Simulation summary

## P substituting for Si at the coincidence interface of tetragonal MoSi₂(110) with TiN(001), most stable site, one solute atom per 1.06 nm², matched at 6:12 surface cells, rotated by 1.7°, TiN strained by 2.7% and -3.8%
r2SCAN meta-GGA results
remark: an idealized interface, with no sites tried inside the TiN
shortest P-Mo distance from the solute: 2.48 Å
shortest P-Ti distance from the solute: 2.52 Å
shortest P-Si distance from the solute: 2.56 Å
shortest P-N distance from the solute: 3.27 Å
Bader charge of the P solute: -0.93 e
Voronoi volume of the P solute: 13.6 Å³